| Crystal | Symmetry | expt. | Functional | Result |
|---|---|---|---|---|
| TiMoCoSi2 | Imm2 | - | r2SCAN | crystal density 6.50 g cm⁻³; E_hull (compound itself excluded from the hull) 49 meV/atom; crystal binding energy relative to isolated atoms 5.46 eV atom⁻¹; N(EF) 0.57 per eV per atom |
| CoSe2 | Pbcn | CoSe2 (Pa-3): density 7.1618 g/cm³ (300 K) | r2SCAN | crystal density 6.92 g cm⁻³; E_hull (compound itself excluded from the hull) 59 meV/atom; crystal binding energy relative to isolated atoms 3.54 eV atom⁻¹; N(EF) 0.31 per eV per atom |
| ordered ZrGe0.5Si0.5Se | P-4m2 | - | r2SCAN | crystal density 6.45 g cm⁻³; E_hull (compound itself excluded from the hull) 5 meV/atom; crystal binding energy relative to isolated atoms 5.35 eV atom⁻¹; N(EF) 0.10 per eV per atom |
| Tl2ThBr6 | P21/c | - | r2SCAN+rVV10 | crystal density 5.81 g cm⁻³; E_hull (compound itself excluded from the hull) 19 meV/atom; crystal binding energy relative to isolated atoms 3.72 eV atom⁻¹ |
| CdB2O4 | P63 | - | r2SCAN | crystal density 5.38 g cm⁻³; E_hull (compound itself excluded from the hull) 6 meV/atom; crystal binding energy relative to isolated atoms 5.80 eV atom⁻¹ |
| ordered Sr0.25Ca0.75Lu2O4 | P-4m2 | - | r2SCAN | crystal density 7.28 g cm⁻³; E_hull (compound itself excluded from the hull) 38 meV/atom; crystal binding energy relative to isolated atoms 6.78 eV atom⁻¹ |
| NaHf4Al3C5Sb2 | P63/mmc | - | r2SCAN | crystal density 8.29 g cm⁻³; crystal binding energy relative to isolated atoms 6.00 eV atom⁻¹; N(EF) 0.301 per eV per atom |
| TiCoGe | Pnma | - | r2SCAN | crystal density 7.25 g cm⁻³; E_hull (compound itself excluded from the hull) 7 meV/atom; crystal binding energy relative to isolated atoms 5.00 eV atom⁻¹; N(EF) 0.49 per eV per atom |